Task: estimate the HSE06 result for substitutional Cr on the W site in a sheet of ordered Mo0.5W0.5Se2 (12.5% Cr) (remark: doubtful).
Answer: E_vac − E_VBM 5.67 eV

Task: estimate the LDA result for a two-dimensional structure of monoclinic As2Te3 (No. 12) (1 layer).
Answer: E_vac − E_VBM 4.93 eV

Task: estimate the r2SCAN+rVV10 result for a two-dimensional structure of rhombohedral SnSb2Te4 (No. 166) (1 layer).
Answer: E_vac − E_VBM 5.13 eV

Q: What does PBE0@PBE give for the (110) surface of Pb6S3SeTe2 (P2/m) (11.5 Å film)?
A: The E_vac − E_VBM is 5.41 eV.